DFT results

DFT (r2SCAN) gives KBO2 (R-3c) a K-projected ⟨ωph⟩ of 136 cm⁻¹, a B-projected ⟨ωph⟩ of 902 cm⁻¹ and an O-projected ⟨ωph⟩ of 496 cm⁻¹.